[AM05] barium lead telluride BaPb2Te3 [P-3m1], (0001) biaxial strain, ε = +1%: mh* (harmonic average over directions) = 0.303 m_e, ΔE vs. the undeformed cell = 1.027 meV/atom, ⟨σ∥⟩ (tension positive) = 0.476 GPa
[r2SCAN+rVV10] LaH2I [R-3m]: mh* (harmonic average over directions) = 1.400 m_e